Calculated properties

Formula, Space group, Theory, Density of states within about 0.2 eV of the Fermi energy [states/eV per atom], Maximum spin magnetic moment on a single atom [μ_B], Maximum absolute site-resolved orbital moment m_orb [μ_B]
RuMnTe4 (ruthenium manganese telluride), P2/m, r²SCAN+SOC, 0.571, 3.587, 0.046